formula, symmetry, method, result
CuC₄N₆, "P4₂/mnm, #136", rev-vdW-DF2, magnetic moment 0.1 μB per atom
CdBe₂SeS₂, "Cc, #9", HSE, formation energy -0.9 eV per atom
yttrium niobium vanadium oxide (Y₂NbVO₈), "I4̄m2, #119", GGA-PBEsol, volume 14 Å³ per atom
Al2AsSb, P3m1, HSE12, calculated smallest direct gap 1.380 eV